{"compound": "4H-CSi", "space_group": "P6_3mc", "system": "aluminum replacing silicon complexed with a carbon-on-silicon antisite, 4H polytype, charge 0, spin 1/2, on the quasi-cubic site of Si and the quasi-cubic site of Si, about C1 symmetry, nucleus: C with 4 C at 1.59 to 1.68 Å, part of the defect, 1.59 Å from the atom with the most spin", "method": "DD-PBE0 on HSE06 geometries", "¹³C isotropic hyperfine parameter a_iso [MHz]": -14.7, "axial component b of the carbon-13 hyperfine tensor (A∥ = a + 2b) [MHz]": 1.17, "site spin magnetisation (Voronoi-cell integration) [electrons]": 0.000}
{"compound": "cubic diamond (C)", "system": "substitutional arsenic complexed with substitutional magnesium, charge 0, spin 1/2, about C3v symmetry, nucleus: C with 4 C at 1.54 to 1.57 Å, 3.4 Å from the atom with the most spin, mean of 3 alike", "method": "r2SCAN on HSE06 geometries", "remark": "in a test radical the isotropic part was over 25% off the all-electron value", "¹³C isotropic hyperfine parameter a_iso [MHz]": 11.4, "axial component b of the carbon-13 hyperfine tensor (A∥ = a + 2b) [MHz]": 0.69}